First-principles data

Ca2FeO3 [No. 71] by r²SCAN (remark: not the ground state) => volume 12 Å³ per atom
MnSi2 [I4/mcm] by LDA => density of states within about 0.2 eV of the Fermi level 0.615 states/eV per atom
ordered Zn0.25Cd0.75S0.25Se0.5Te0.25 [No. 8], +3% [010] uniaxial strain by PET-OMat-S (machine-learned potential) (remark: without LO-TO splitting) => top optical phonon 248 cm⁻¹
SrRh2Zn [No. 166] by optPBE-vdW => energy of formation -0.3 eV per atom
L12-ordered Fe3Pt, biaxial ε∥ = -2.4%, (110) plane by LDA => net moment 2.0 μB per atom [experimental value: unstrained Fe3Pt (Cu3Au (L1_2) type, ordered, Pm-3m): saturation moment per atom 2.2 μB (extrapolated to 0 K, magnetization)]
Mg3MoAs4 [Pmn21] by HISS+SOC => calculated smallest direct gap 1.414 eV
La3P2S [No. 164] by HSE12s => calculated band gap 0.0 eV
CaHfP [P4/nmm] by PBEsol => resistivity times mean free path, ρλ (in the basal plane) 17.49 10⁻¹⁶ Ω m², resistivity times mean free path, ρλ (along c) 212.8 10⁻¹⁶ Ω m², Poisson's ratio (Hill average) 0.244, longitudinal speed of sound in a polycrystal 4.709 km/s, transverse speed of sound in a polycrystal 2.740 km/s, elastic Debye temperature 327.8 K